First-principles data

formula & system & functional & remark & ⁶⁹Ga isotropic HFC constant [MHz] & principal value of A(⁶⁹Ga) with the smallest magnitude [MHz] & ⁶⁹Ga hyperfine principal value (intermediate in magnitude) [MHz] & ⁶⁹Ga hyperfine principal value (largest in magnitude) [MHz] \\
\hline
amorphous In-Ga-Zn oxide (In:Ga:Zn = 2:1:1) & Ga atom (neighbours O at 1.86, 1.87, 1.95, 1.95 and 1.97 Å; nearest metal In at 2.95 Å; 5.31 Å from the defect) at an O vacancy with one H 2.4 Å away (charge 0; as H on metal; the missing O was bonded to 1 In and 2 Ga; the metals nearest to the vacant site are In at 1.8 Å, In at 2.4 Å, Ga at 2.6 Å, Zn at 3.0 Å and Ga at 3.5 Å) & LAK on r2SCAN geometries & not checked against measurements; a learned potential made the glass; the isotropic part lacks core polarization; this form is never the stable one in HSE06 & 24.7 & 23.2 & 23.4 & 27.5 \\
non-crystalline In-Ga oxide of metal composition In:Ga = 1:1 & Ga atom (neighbours O at 1.84, 1.86 and 1.92 Å; H at 1.57 Å; nearest metal Ga at 3.25 Å; 1.57 Å from the defect) at an O vacancy holding one H (charge 0; as H on metal; the missing O was bonded to 3 In and 1 Ga; nearest metals Ga at 2.1 Å, In at 2.5 Å, In at 2.7 Å, In at 3.2 Å and In at 3.2 Å) & r²SCAN & not checked against measurements; a learned potential made the glass; this method's Ga and In couplings were 30 to 70% too small in two measured radicals; the isotropic part lacks core polarization; this form is never the stable one in HSE06 & 106 & 99.0 & 100 & 119 \\
In-Ga-Zn oxide (amorphous, 2:1:2 metal atomic ratio) & Ga atom (neighbours O at 1.83, 1.87 and 1.88 Å; H at 1.61 Å; nearest metal In at 3.01 Å; 1.61 Å from the defect) at an O vacancy holding one H (charge 0; as H on metal; the missing O was bonded to 2 Ga and 1 Zn; nearest metals Ga at 1.7 Å, Zn at 1.9 Å, Ga at 2.3 Å, Zn at 3.0 Å and In at 3.4 Å) & LAK on r2SCAN geometries & not checked against measurements; a learned potential made the glass; it may ionize in a larger cell; the isotropic part lacks core polarization; this form is never the stable one in HSE06 & -43.6 & -29.5 & -50.0 & -51.3 \\
amorphous Ga-Zn oxide (Ga:Zn = 2:1) & Ga atom (neighbours O at 1.86, 1.87, 1.87 and 1.88 Å; nearest metal Zn at 2.83 Å; 4.24 Å from the defect) at an O vacancy holding one H (charge 0; as H on metal; the missing O was bonded to 2 Ga and 1 Zn; nearest metals Zn at 1.7 Å, Ga at 1.8 Å, Ga at 2.2 Å, Zn at 3.8 Å and Zn at 3.8 Å) & r²SCAN & not checked against measurements; a learned potential made the glass; the structure isn't a minimum in HSE06; it may ionize in a larger cell; this method's Ga and In couplings were 30 to 70% too small in two measured radicals; the isotropic part lacks core polarization; this form is never the stable one in HSE06 & 142 & 139 & 139 & 148 \\